r2SCAN molecular dynamics gives one impact of a neutral 4 eV Xe atom on uncovered Pt(111) substrate (incident at 45° from the normal, on a line that passes 0.88 Å from Pt at the top and 1.29 Å from Pt at the top, slab at 0 K, depths below the host's highest atom, negative above it) (remark: one trajectory, not a mean) a nearest-neighbor distance d_NN of the projectile at 149.2 fs of 2.29 angstrom, a nearest-neighbor distance d_NN of the projectile at 179.2 fs of 2.53 angstrom, a nearest-neighbor distance d_NN of the projectile at 215.2 fs of 3.08 angstrom, a nearest-neighbor distance d_NN of the projectile at 251.2 fs of 3.54 angstrom, a nearest-neighbor distance d_NN of the projectile at 323.2 fs of 4.15 angstrom and a nearest-neighbor distance d_NN of the projectile at 359.2 fs of 4.54 angstrom.